Computed values

Crystal; Case; Functional; Remark; ¹¹⁵In quadrupolar coupling constant C_Q [MHz]; Asymmetry parameter of the nuclear quadrupole interaction
amorphous InGaZnO4 of low density (5.24 g/cm³); "In atom (with a share of the trapped electrons; neighbours O at 2.08, 2.12 and 2.15 Å; nearest metal In at 2.96 Å; 5.43 Å from the defect) at interstitial H (charge -1; as a hydroxyl; nearest metals Ga at 2.5 Å, In at 2.6 Å, Zn at 2.8 Å, In at 3.0 Å and In at 3.1 Å)"; r²SCAN; "such values missed their lab check, which had only other elements; a learned potential made the glass; metals trap two of the electrons, and in HSE06 such forms are almost never as stable as charge +1"; -256; 0.32